Calculated properties

Germanium on the titanium sublattice at the γ_us configuration for (10-10) slip by 1/3[-12-10] in titanium (Ti) (space group P63/mmc) was studied in RPBE on r2SCAN geometries (remark: not checked against measurements), where its segregation energy at the site closest to the fault plane (negative = bound) equals 0.377 eV and its segregation energy at the lowest-energy site near the fault (negative = bound) equals -0.224 eV. Within PBEsol on rescaled r2SCAN geometries (VASP), interstitial H at the quadruple Shockley stacking fault (4,4) on (0001) in SiC (space group P63mc) (4H polytype, Zhdanov numbers counted towards the Si face, charge +1) (remark: not checked against measurements; a relaxation didn't converge; uncertain by about 0.01 eV from the potential step across the fault) is found to have an E_seg to the most favorable site near the polar fault's center, referenced to the side where the guest is lower in energy (negative = binding) of 0.067 eV.